Computed values

PW91 predicts that the (10-11) surface plane of titanium dioxide in P6222, No. 180 (7.8 Å film) (remark: doubtful: it includes the strain energy of another functional's geometry) has a surface energy γ of 0.3 J/m². Measurements on TiO2 (rutile, P42/mnm) find a mean surface energy of 2.2 J/m² (surface enthalpy). DFT (r2SCAN) predicts that the (100) surface plane of ruthenium diboride in Pmmn, No. 59 (8.5 Å film) has a surface energy γ of 2.7 J/m². DFT (PBEsol) predicts that Sc2ZnSnO6 in R3, No. 146 has a single-crystal elastic constant C13 of 109.7 GPa, a single-crystal elastic constant C33 of 229.2 GPa and a single-crystal elastic constant C44 of 59.42 GPa. revPBE predicts that the (001) surface plane of fcc lithium (19.4 Å film) has an electronic density of states near the Fermi level (within about 0.2 eV) of 0.491 states/eV per atom. DFT (PBE) gives the (101) surface plane of YB2C2 in P4/mbm, No. 127 (10.2 Å film) an electronic density of states near the Fermi level (within about 0.2 eV) of 0.208 states/eV per atom. DFT (PBEsol) predicts that a Te atom occupying a P lattice site (next to 3 Ga and 1 In) in In2GaP2As in P3m1, No. 156 (25% Te) has a calculated HOMO-LUMO energy gap ΔE_HL of 0.000 eV. DFT (PBE) predicts that ordered Ga0.2Al0.8P0.8As0.2 in Cm, No. 8 has a min. optical phonon freq. at Γ (imag. as negative) of 83.93 1/cm. PBEsol+D3(BJ) gives a two-dimensional crystal of ordered Sn0.5Si0.25Ge0.25S2 a conduction band minimum below the vacuum level of 5.6 eV. DFT (PBEsol) predicts that a Sn atom occupying a Cr lattice site in chromia in R-3c, No. 167 (1 in 16) has a substitution energy E_sub of 3.2 eV. PET-OMat-S (machine-learned potential) predicts that the (100) surface plane of BaFe2S4 in I4/m, No. 87 (3.6 Å film) has a surface energy γ of 0.2 J/m². DFT-LDA predicts that a S atom occupying a N lattice site (site 1 of 3) in Zr6CN3 in R3, No. 146 (1 in 9) has an electronic density of states near the Fermi level (within about 0.4 eV) of 0.524 states/eV per atom. HSE06@PBE predicts that the (001) surface plane of ordered Rb0.5Li0.5F in C2/c, No. 15 (3.9 Å film) has a calculated energy gap of 7.0 eV.